aqueous-phase hydrolysis of the In-Sb linkage by water in the In(OH)$_{2}$(H$_{2}$O)-SbH$_{2}$ cluster representing InSb, hydrolysis in pure water, 3 additional explicit water molecules by PBE0-D3(BJ)/SMD//B3LYP-D4 (remark: this method missed its lab check; the change with temperature is unreliable; B3LYP-D4 and ωB97M-V disagree, so the saddle may be misplaced; the metal has fewer neighbors than in many solids, so may react far more easily than its film; the metal may hold too few waters; ωB97M-V's barriers on metals are below measured ones) => log₁₀(k$_{TST}$/s⁻¹) per bond (pure H₂O, 80 °C) -6.8, log₁₀(k$_{TST}$/s⁻¹) per bond (pure H₂O, 160 °C) -4.4
the aqueous cleavage of the Si-N bond of Si(NH2)2F-NHSiH3 (a cluster model of silicon nitride) by NH2O⁻, 3 further explicit waters, etchant at 1 mol/L, associative path by ωB97M-V/SMD//B3LYP-D4 (remark: this method missed its lab check; ωB97M-V's Si-N barriers are far below those from measured etch rates) => lg(k/s⁻¹) per bond from Eyring theory at 25 °C and c(etchant) = 1 mol/L 2.0, log10 of the bimolecular Eyring rate constant per bond (L mol⁻¹ s⁻¹, 25 °C, dilute limit) 4.9
acidic Si–C hydrolysis (cluster: Si(OH)$_{3}$-CH$_{3}$, model for: low-k SiCOH, etchant: aq. H$_{3}$O⁺), with 4 extra water molecules treated explicitly, 1 mol L⁻¹ etchant, via a dissociative pathway by ωB97M-V/C-PCM//B3LYP-D4 (remark: this method missed its lab check; the change with temperature is unreliable; a structure keeps a stray imaginary mode; probably too high, as the hydronium must stay beside the bond) => lg(k/s⁻¹) per bond from Eyring theory at 80 °C and c(etchant) = 1 mol/L -13.0, lg(k/s⁻¹) per bond from Eyring theory at 160 °C and c(etchant) = 1 mol/L -9.8
Si-N cleavage reaction in the SiN_x wet etch by aqueous NH$_{3}$ (model cluster Si(NHSiH$_{3}$)$_{3}$-NH$_{2}$), with 3 extra explicit water molecules and 1 M etchant, via an associative route by LC-ωPBE-D3(BJ)/SMD//B3LYP-D4 (remark: this method missed its lab check; the change with temperature is unreliable; ωB97M-V's Si-N barriers are far below those from measured etch rates) => lg(k/s⁻¹) per bond from Eyring theory at 80 °C and c(etchant) = 1 mol/L 0.8
the aqueous cleavage of the Si-Si bond of Si(SiH3)2F-SiH3 (a cluster model of silicon) by HF2⁻ with NH4⁺, 3 further explicit waters, etchant at 1 mol/L, its parts already together, associative path by ωB97M-V/C-PCM//B3LYP-D4 (remark: this method missed its lab check; the change with temperature is unreliable) => log10(k$_{Eyring}$/s⁻¹) per bond at 80 °C with 1 mol/L pre-associated etchant -2.9
H$_{3}$O⁺-promoted hydrolysis of the Si–H bond of SiF$_{3}$-H in aqueous acid, with 3 extra explicit water molecules and 1 M etchant, via an associative route by LC-ωPBE-D3(BJ)/SMD//B3LYP-D4 (remark: this method missed its lab check; the change with temperature is unreliable; probably too high, as the hydronium must stay beside the bond) => lg(k/s⁻¹) per bond from Eyring theory at 80 °C and c(etchant) = 1 mol/L -4.5, lg(k/s⁻¹) per bond from Eyring theory at 160 °C and c(etchant) = 1 mol/L -3.1
aqueous cleavage of the Si-O bond of SiF-O at a corner of the cube Si8O12, whose other corners bear H (a cluster model of SiO2) by HF2⁻, with 3 extra explicit water molecules and 1 M etchant, via an associative route by PBE0-D3(BJ)/SMD//B3LYP-D4 (remark: this method missed its lab check; the change with temperature is unreliable) => lg(k/s⁻¹) per bond from Eyring theory at 80 °C and c(etchant) = 1 mol/L 2.4
aqueous cleavage of the Sn-O bond of Sn(OH)3-OIn(OH)2(H2O) (a cluster model of an oxide of In, Ga, Zn or Sn, such as IGZO or ITO) by water, hydrolysis in pure water, 3 additional explicit water molecules by r2SCAN-D4/SMD//B3LYP-D4 (remark: this method missed its lab check; the change with temperature is unreliable; the metal has fewer neighbors than in many solids, so may react far more easily than its film; the metal may hold too few waters; ωB97M-V's barriers on metals are below measured ones; forms with a further bridge, which can be much lower, were left out) => log₁₀(k$_{TST}$/s⁻¹) per bond (pure H₂O, 80 °C) 6.3, log₁₀(k$_{TST}$/s⁻¹) per bond (pure H₂O, 160 °C) 7.8